With HSE06, we obtain for Cr on Ti's site in rutile TiO2 (P42/mnm) (charge +1, spin 1/2, about C1 symmetry, nucleus: Cr with 6 O at 1.62 to 2.25 Å, part of the defect and with the most spin) (remark: transition-metal guests' couplings missed their lab check; the orbital term is left out, and may be large) a smallest-magnitude principal value of the ⁵³Cr hyperfine tensor of 3.17 MHz, an intermediate-magnitude principal value of the ⁵³Cr hyperfine tensor of -4.03 MHz, a ⁵³Cr hyperfine tensor eigenvalue with the largest absolute value of 81.9 MHz and a core-polarization contribution to the ⁵³Cr isotropic hyperfine constant of 65.3 MHz.
Calculations on a Cr_La center in hexagonal La₂O₃ (P3̄m1, no. 164) (charge -1, spin 2, about C1 symmetry, nucleus: Cr with 4 O at 2.00 to 2.11 Å, part of the defect and with the most spin) with HSE06 (remark: transition-metal guests' couplings missed their lab check; the orbital term is left out, and may be large) yield a smallest-magnitude principal value of the ⁵³Cr hyperfine tensor of 5.97 MHz, an intermediate-magnitude principal value of the ⁵³Cr hyperfine tensor of 5.98 MHz, a ⁵³Cr hyperfine tensor eigenvalue with the largest absolute value of -6.35 MHz and a core-polarization contribution to the ⁵³Cr isotropic hyperfine constant of 50.6 MHz.